Q: What does GGA-PBEsol give for ordered Cd<sub>0.5</sub>Zn<sub>0.5</sub>Te (#160) (+2.25% shear deformation between [1-100] and [11-20])?
A: The mean nearest-neighbor separation is 2.673 angstrom, the shortest Zn–neighbor distance in the first coordination shell is 2.626 angstrom and the longest Zn bond length in the first coordination shell is 2.691 angstrom.